{"compound": "interstitial C at the asymmetric 52.2° grain boundary (3 -4 0)/(2 -11 10) (Σ75) in fcc Cu", "system": "site ranked 10 of 70 from the most stable by a learned potential, 1.04 solute atoms per nm²", "method": "PBEsol", "remark": "not checked against measurements", "solute energy relative to that at its most favourable site in bulk Cu (negative values indicate a segregation tendency) [eV]": -0.73}